Calculated properties

rVV10 run on monoclinic TaSn3S4Se4 in No. 10, S-site Te (next to 2 Sn and 1 Ta), 1 in 8 finished: density of electronic states g(E) within roughly 0.4 eV on either side of the Fermi level = 0.227 states/eV per atom
rev-vdW-DF2 run on 1T-NbSe2 in P-3m1 finished: density of electronic states g(E) within roughly 0.4 eV on either side of the Fermi level = 0.542 states/eV per atom
HISS run on rhombohedral W2TiSi2C5 in No. 160, C-site Ge (site 3 of 5), 1 in 20 finished: density of electronic states g(E) within roughly 0.4 eV on either side of the Fermi level = 0.263 states/eV per atom
SevenNet-0+D3(BJ) (machine-learned potential) run on orthorhombic Ta2SbO7F in No. 65 finished: incompressibility = 216 GPa
optB88-vdW run on hexagonal TaMo2CN2 (11-20) in No. 187, 7.2 Å film finished: density of electronic states g(E) within roughly 0.2 eV on either side of the Fermi level = 0.498 states/eV per atom
HSE run on Pd3Ag2Sn in Cmmm, (010) surface, 6.1 Å film finished: theoretical VBM–CBM gap = 0.00 eV
HSE run on Ce2N2Se in P-3m1, (10-11) surface, 6.1 Å film finished: theoretical direct gap Eg,dir = 1.517 eV
HSE run on FeCo2 in P21/m finished: total magnetic moment per atom = 2.11 μB/atom
r²SCAN+D3(BJ) run on orthorhombic AgCu5 (010) in No. 38, 7.9 Å film finished: electron work function = 4.35 eV
mBEEF run on hR24-WB3 (10-10), 7.5 Å film finished: electron work function = 5.60 eV
PET-OMat-S (machine-learned potential) run on monoclinic Zr3Cr2N5 in No. 12 finished: ΔEf = -1.21 eV atom⁻¹
GGA-PBEsol run on IrAuSn4, film, in (101) orientation,, about 11 Å thick ({111} on the underlying cubic axes) finished: lattice parameter a = 4.571 Å, unit-cell parameter b = 7.999 Å, average nearest-neighbor distance = 2.744 Å, vertical distance between the top and bottom atoms = 9.460 Å
GGA-PBEsol run on BaPdSn in P213, (001) surface, 10.6 Å film finished: electron work function = 3.33 eV
MS-B86bl run on orthorhombic ScNiSi in No. 74 finished: theoretical VBM–CBM gap = 0.00 eV
GGA-PBEsol run on trigonal Rh2CoAl (11-20) in No. 156, 4.0 Å film finished: electron work function = 4.41 eV
PET-OMat-S (machine-learned potential) run on cubic Cs2GeBr6 (110) in No. 225, 11.3 Å film finished: E_surf = 0.06 J m-2
MVS run on hexagonal CuF3 in No. 182, neutral F vacancy, 24-atom cell (remark: doubtful: the cells may be in different spin or electronic states, so their differences needn't come from the stated change) finished: net magnetic moment of the simulation cell (spin only) = 1 μ_B
GGA-PBEsol run on orthorhombic ordered Ta0.5Nb0.5Mo (010) in No. 35, 11.4 Å film finished: E_surf = 2.79 J m-2
TPSS run on trigonal MgRh2Zn3Si2 in No. 156, neutral Zn vacancy (next to 4 Rh, 3 Si and 4 Zn), 32-atom cell, from the pure elements (remark: doubtful: it includes the strain energy of another functional's geometry) finished: defect formation energy = 1.57 eV
AK13 run on orthorhombic Ca2Al2O5 in No. 69, Al-site Ge (4-fold site), 1 in 8 finished: net magnetic moment of the simulation cell (spin only) = 1 μ_B, maximum local spin moment = 0.329 μ_B
GAM run on MgAsTe2Br in C2/m finished: volume per atom = 34.8 Å^3/atom
GAM run on Ga6AlAsSb6 in R3m, neutral As interstitial, 42-atom cell finished: density of electronic states g(E) within roughly 0.4 eV on either side of the Fermi level = 0.123 states/eV per atom
r²SCAN run on orthorhombic In3Ga4AlAs8 in No. 38, neutral Al-on-In antisite (site 3 of 3), 32-atom cell, from the pure elements finished: defect formation energy = -0.39 eV
GGA-PBEsol run on tetragonal Nb2CrRuN2 in No. 99 finished: ΔEf = -0.80 eV atom⁻¹